When an O atom (bonded to 3 In and 1 Ga; 3.64 Å from the defect) at an O vacancy (charge +2; the missing O was bonded to 1 In, 1 Ga and 1 Zn; nearest metals Zn at 2.1 Å, In at 2.5 Å, Ga at 3.0 Å, Ga at 3.1 Å and Ga at 3.5 Å) in amorphous InGaZnO4 quenched at 270 K/ps is calculated with HSE06 on r2SCAN geometries (remark: such values missed their lab check; a learned potential made the glass), the quadrupole coupling C_Q of ¹⁷O is 3.07 MHz.

We ran optB88-vdW//rev-vdW-DF2 on the elementary step MoONCl2* → MoONCl* + Cl* on β-Mo2N(001) (Mo/N termination) (remark: this method puts whole depositions too far uphill) and found that its reaction energy (each species adsorbed separately) is -0.02 eV.

When the reaction CF3COOH → C2OF3* + O* + H* (in which further bonds part too) on clean W(110) surface (1.13 nm² supercell, gas pressure 10 Pa) is calculated with transition-state theory on optB88-vdW//r2SCAN+rVV10 (remark: r2SCAN+rVV10 missed its lab check on sticking probabilities), the Arrhenius activation energy of the reaction from the adsorbed state (250 °C) is 0.50 eV, the log10 of the rate constant of the reaction from the adsorbed state in s⁻¹ (250 °C) is 8.5 and the log10 of the reaction probability per collision (250 °C) is 0.0.

We ran r2SCAN meta-GGA on the nitrogen-hydrogen pair (N_O–H_i) in monoclinic HfO2 (No. 14) (charge 0, at a 3-fold site of O, C1 symmetry, local vibrational mode: the 2nd highest of 2, a bend or wag of H across its bond to N) and found that its share of the mode's kinetic energy (on the defect's H) is 0.80 and its share of the mode's kinetic energy (on the defect's N) is 0.16.